First-principles data

| Formula | Space group | Functional | Result | observed |
|---|---|---|---|---|
| Ho₂O₃ | No. 167 | r2SCAN | D_calc 8.81 g/cc; formation energy with respect to competing phases 48 meV/atom | Ho2O3 (cubic, Ia-3): density 8.36 g/cm³ |
| TiLi₂S₃ | No. 71 | r2SCAN | D_calc 2.71 g/cc; formation energy with respect to competing phases 48 meV/atom; crystal binding energy relative to isolated atoms 4.28 eV/atom | - |
| Re2Ni3Ge | P-3m1 | r2SCAN | D_calc 13.61 g/cc; crystal binding energy relative to isolated atoms 5.45 eV/atom; N(E_F) 0.82 per eV per atom | - |
| ordered AuTe₀.₅S₀.₅ | No. 8 | r²SCAN+D4 | D_calc 9.30 g/cc; N(E_F) 0.043 per eV per atom | - |
| Gd2MnCl | P3m1 | PBE | D_calc 6.16 g/cc; formation energy with respect to competing phases 33 meV/atom; crystal binding energy relative to isolated atoms 3.93 eV/atom; N(E_F) 0.79 per eV per atom | - |
| fluorite-type UN₂ | - | r2SCAN | D_calc 12.12 g/cc; crystal binding energy relative to isolated atoms 6.57 eV/atom | density 11.73 g/cm³ (cubic, theoretical density) |
| Ir₆FeMn₃ | No. 123 | r2SCAN | D_calc 16.69 g/cc; formation energy with respect to competing phases 38 meV/atom; crystal binding energy relative to isolated atoms 6.00 eV/atom; N(E_F) 0.67 per eV per atom | - |
| Ca₅SbAs₂ | No. 140 | PBE | D_calc 3.45 g/cc; formation energy with respect to competing phases -9 meV/atom; crystal binding energy relative to isolated atoms 3.36 eV/atom | - |
| V₃ScO₆ | No. 146 | r²SCAN+rVV10 | D_calc 4.72 g/cc; formation energy with respect to competing phases 34 meV/atom; crystal binding energy relative to isolated atoms 6.58 eV/atom | - |
| NiSrO₃ | No. 221 | r2SCAN | D_calc 5.89 g/cc; formation energy with respect to competing phases 211 meV/atom; crystal binding energy relative to isolated atoms 4.74 eV/atom; N(E_F) 0.84 per eV per atom | - |
| Li2NdTe2 | P-3m1 | r2SCAN | D_calc 5.17 g/cc; formation energy with respect to competing phases 53 meV/atom; N(E_F) 0.37 per eV per atom | - |
| GdBiTe3 | R3m | r²SCAN+rVV10 | D_calc 7.13 g/cc; formation energy with respect to competing phases 30 meV/atom; crystal binding energy relative to isolated atoms 3.80 eV/atom | - |
| D024 Pt₃Ti | - | PBE | D_calc 17.08 g/cc; formation energy with respect to competing phases -80 meV/atom; crystal binding energy relative to isolated atoms 6.33 eV/atom; N(E_F) 0.28 per eV per atom | - |
| NiSc | No. 221 | r2SCAN | D_calc 5.53 g/cc; formation energy with respect to competing phases -48 meV/atom; crystal binding energy relative to isolated atoms 4.81 eV/atom; N(E_F) 0.65 per eV per atom | - |
| MoSeI | No. 216 | rev-vdW-DF2 | D_calc 6.91 g/cc; formation energy with respect to competing phases 7 meV/atom | - |
| LaCrOS2 | Pnma | PBE | D_calc 5.08 g/cc; formation energy with respect to competing phases 5 meV/atom; crystal binding energy relative to isolated atoms 5.46 eV/atom | - |
| Ga₂CuCoSc₂ | No. 11 | PBE | D_calc 6.01 g/cc; formation energy with respect to competing phases 3 meV/atom; crystal binding energy relative to isolated atoms 4.19 eV/atom; N(E_F) 0.65 per eV per atom | - |
| CdS₂O₇ | No. 14 | r2SCAN | D_calc 2.89 g/cc; formation energy with respect to competing phases 15 meV/atom; crystal binding energy relative to isolated atoms 4.09 eV/atom | - |
| Co₃Cd₂O₈ | No. 166 | r2SCAN | D_calc 6.20 g/cc; crystal binding energy relative to isolated atoms 4.17 eV/atom | - |
| FeAsO₄ | No. 216 | r²SCAN+U | D_calc 2.42 g/cc; formation energy with respect to competing phases 96 meV/atom | FeAsO4 (monoclinic, P21/c): density 4.32 g/cm³ (single crystal, specific gravity) |
| WMnCuO₆ | No. 4 | r2SCAN | D_calc 7.14 g/cc; crystal binding energy relative to isolated atoms 5.39 eV/atom | - |
| Zn₂Rb₂O₃ | No. 12 | r2SCAN | D_calc 5.06 g/cc; formation energy with respect to competing phases 12 meV/atom; crystal binding energy relative to isolated atoms 3.35 eV/atom | - |
| Nb₂CaO₄ | No. 58 | r2SCAN | D_calc 5.48 g/cc; formation energy with respect to competing phases 53 meV/atom; crystal binding energy relative to isolated atoms 6.63 eV/atom | - |
| Cs3GdCl6 | P21/c | PBE | D_calc 3.16 g/cc; formation energy with respect to competing phases 6 meV/atom; crystal binding energy relative to isolated atoms 3.65 eV/atom | Cs3GdCl6 (phase not stated): density 3.56 g/cm³ |